{"formula": "CMn2N3", "sg": "R-3m, rhombohedral", "xc": "r2SCAN", "magnetic moment [Bohr magnetons per atom]": 0.00}
{"formula": "CsGaCl4", "sg": "P-421c", "xc": "PBE", "magnetic moment [Bohr magnetons per atom]": 0.00}
{"formula": "Na3TaS4", "sg": "P-43n", "xc": "r²SCAN+rVV10", "magnetic moment [Bohr magnetons per atom]": 0.00}
{"formula": "S13Sn3", "sg": "P2_1/m, monoclinic", "xc": "r²SCAN+rVV10", "magnetic moment [Bohr magnetons per atom]": 0.00}